Computed values

## cubic Ba$_2$EuReO$_6$ (barium europium rhenium oxide) (Fm$\bar{3}$m, #225)
r2SCAN meta-GGA results
heat of formation: -2.8 eV atom⁻¹

## Nb4CN2 (I4/mmm), (100) surface
DFT (PBEsol) results
E$_{surf}$: 1.9 J/m²

## (001) tetragonal Bi$_2$O$_2$Te surface (I4/mmm, #139)
r²SCAN+D4 results
remark: may be polar
E$_{surf}$: 1.1 J/m²

## TiNi3-type ThPd3 (P63/mmc), species: H2O O2
r2SCAN meta-GGA results
energy released on H$_2$O uptake: 2.28 eV per molecule
first-step gravimetric H$_2$O capacity: 1.6 %
energy released on O$_2$ uptake: 9.55 eV per molecule
first-step gravimetric O$_2$ capacity: 1.5 %

## triclinic Ba$_{12}$MoSn$_2$SbP$_{12}$ (P1, #1)
r²SCAN+rVV10 results
maximum atomic magnetic moment μ$_{max}$: 1.09 μB
J$_s$: 0.00 T
ferromagnetic stabilization energy relative to the lowest competing magnetic order: -5 meV per magnetic atom

## AgBiMnTeO6 (P21)
HSE06 hybrid DFT results
computed band gap E$_g$: 3.2 eV

## trigonal SeS (P3$_2$21, #154)
HSE06+D3 results
magnetic moment: 0.0 μ_B/atom

## trigonal LiCuAl intermetallic (P$\bar{3}$m1, #164), (10$\bar{1}$1) facet
r2SCAN meta-GGA results
workfunction: 3.3 eV

## triclinic Mg$_{13}$Cd$_7$Zn$_{14}$SnSe$_{35}$ (P1, #1)
HSEsol results
heat of formation: -1.0 eV atom⁻¹

## monoclinic HgHSF (P2$_1$/m, #11)
HSE06+D3 results
computed band gap E$_g$: 3.8 eV

## orthorhombic BaAg$_2$SiSe$_4$ (Ama2, #40)
r²SCAN+rVV10 results
theoretical density: 5.43 g/cm^3
energy relative to competing phases: 19 meV atom⁻¹
energy of cohesion: 3.92 eV atom⁻¹
experimental value: BaAg2SiSe4 (tetragonal, I-42m): density = 5.631 g/cm³ (calculated from X-ray cell)

## monoclinic Nb$_{31}$VGe$_{15}$B (Cm, #8)
r2SCAN meta-GGA results
theoretical density: 8.27 g/cm^3
energy of cohesion: 6.08 eV atom⁻¹
electronic DOS g(E$_F$): 0.361 per eV per atom

## trigonal Li$_2$Mg$_2$Hf$_3$N$_6$ (lithium magnesium hafnium nitride) (P3m1, #156), neutral nitrogen-site vacancy
r2SCAN meta-GGA results
ΔM$_{tot}$ per vacancy: 0.00 μB

## rhombohedral Cu(NO$_3$)$_2$ (R$\bar{3}$, #148)
r²SCAN+U+rVV10 results
maximum atomic magnetic moment μ$_{max}$: 0.69 μB
J$_s$: 0.10 T
ferromagnetic stabilization energy relative to the lowest competing magnetic order: 1 meV per magnetic atom

## monoclinic Na$_2$LiBiO$_4$ (sodium lithium bismuth oxide) (P2/c, #13), neutral oxygen-site vacancy, O-rich
r²SCAN+rVV10 results
energy of formation: 1.9 eV

## triclinic Ca$_{10}$(O$_2$)(PO$_4$)$_6$ (P1, #1)
r2SCAN meta-GGA results
magnetic moment: 0.0 μ_B/atom

## Nb7Pb2C6 (P-3m1)
r2SCAN meta-GGA results
computed band gap E$_g$: 0.0 eV

## La3Ni2Cu9 (Immm)
r2SCAN meta-GGA results
shear modulus: 32 GPa
modulus of elasticity: 85 GPa

## hexagonal WSi$_2$N$_4$ (P6$_3$/mmc, #194)
r2SCAN meta-GGA results
theoretical density: 6.69 g/cm^3
energy relative to competing phases: 26 meV atom⁻¹
energy of cohesion: 6.29 eV atom⁻¹

## orthorhombic AlAs (aluminum arsenide) (Pbca, #61)
r2SCAN meta-GGA results
magnetic moment: 0.0 μ_B/atom

## NaSiSe2 (P2/c)
r2SCAN meta-GGA results
heat of formation: -0.9 eV atom⁻¹

## hexagonal VAlB$_4$ (vanadium aluminum boride) (P6/mmm, #191), hydrogen interstitial defect
r2SCAN meta-GGA results
M$_{tot}$(host cell + one H atom) − M$_{tot}$(host cell): 0.35 μB

## rhombohedral BiAsSe$_3$ (R$\bar{3}$, #148)
vdW-DF-cx results
magnetic moment: 0.0 μ_B/atom

## cubic BaGe$_2$ (barium germanide) (P4$_3$32, #212)
r²SCAN, harmonic results
min. optical phonon freq. at Γ (DFT-r2SCAN, neg. if imag.): 36 1/cm
ω$_{max}$(Γ) (r2SCAN, no LO-TO splitting): 208 1/cm
r2SCAN frequency of the softest cell-doubling mode (imaginary shown as negative): 42 1/cm
max. imag. phonon freq. (r2SCAN, listed as negative, 0 if none): 0 1/cm
upper limit of the r2SCAN phonon spectrum: 212 1/cm
phonon DOS centroid (r2SCAN): 119 1/cm